B2 CoSi, Ga-on-Si substitution, 1 of 16 replaced by HISS → density of states within about 0.4 eV of the Fermi energy 0.086 states/eV per atom, spin polarization near the Fermi level 40.02 %, net spin magnetisation per cell 15.07 μB, largest local magnetic moment (spin contribution) 1.118 μB
Pt2Al3 (P-3m1, #164), In-on-Pt substitution, 3.57% In doping by PBEsol → density of states within about 0.4 eV of the Fermi energy 0.169 states/eV per atom
La2Ni4GeSb3 (P-4m2, #115), Bi-on-Sb substitution (4-fold site), 1 of 12 replaced by r²SCAN+rVV10 → density of states within about 0.4 eV of the Fermi energy 0.513 states/eV per atom
Cu2Cr3AsS8 (R-3m, #166), neutral H in an interstitial position, 28 atoms per supercell by PBEsol → density of states within about 0.4 eV of the Fermi energy 0.304 states/eV per atom, spin polarization near the Fermi level 68.43 %, net spin magnetisation per cell 15.15 μB, largest local magnetic moment (spin contribution) 2.484 μB
Au3Ag (Cmmm, #65), neutral missing Au atom (next to 4 Ag and 8 Au), 32 atoms per supercell by r²SCAN → density of states within about 0.4 eV of the Fermi energy 0.259 states/eV per atom
HfV3In2C2 (P3m1) by r²SCAN → density of states within about 0.4 eV of the Fermi energy 0.624 states/eV per atom
Hf5Sb3 (Fmmm, #69) by r²SCAN → density of states within about 0.4 eV of the Fermi energy 0.431 states/eV per atom
Sr2Ag4BiSb3 (C222, #21) by optB88-vdW → density of states within about 0.4 eV of the Fermi energy 0.245 states/eV per atom
PdNi7 (Fm-3m, #225), Cd-on-Pd substitution, 1 of 4 replaced by HSE06 (remark: doubtful: the run may have ended in a false, metastable or unconverged electronic or spin state) → density of states within about 0.4 eV of the Fermi energy 0.392 states/eV per atom, net spin magnetisation per cell 26.37 μB, largest local magnetic moment (spin contribution) 1.137 μB
ScZrP2 (R-3m, #166), neutral missing Sc atom, 52 atoms per supercell by HSE06 → density of states within about 0.4 eV of the Fermi energy 0.263 states/eV per atom
Y2Mg3Si2 (P-1, #2) by r²SCAN-L → density of states within about 0.4 eV of the Fermi energy 0.475 states/eV per atom
Ba4Sn2Bi5 (P-1), neutral O interstitial, 33-atom cell by SOGGA11 → density of states within about 0.4 eV of the Fermi energy 0.460 states/eV per atom
Eu3Cu2Zn2P4 (P-3m1, #164) by HSE12s → density of states within about 0.4 eV of the Fermi energy 0.058 states/eV per atom, spin polarization near the Fermi level 86.52 %, largest local magnetic moment (spin contribution) 6.968 μB
Ca6Pt5Au (Immm, #71) by PBEsol → density of states within about 0.4 eV of the Fermi energy 0.240 states/eV per atom
Ta3AlC2 (P63/mmc), Hg substituting for Al, 25% Hg by vdW-DF2 → density of states within about 0.4 eV of the Fermi energy 0.332 states/eV per atom
Zr2MoCu (Fm-3m) by HSE06 → density of states within about 0.4 eV of the Fermi energy 0.575 states/eV per atom